Computed values

According to r²SCAN, tetragonal magnesium iridium germanide (MgIr₂Ge₂) in P4/nmm has a Fermi-level density of states g(EF) in the presence of SOC of 0.30 per eV per atom.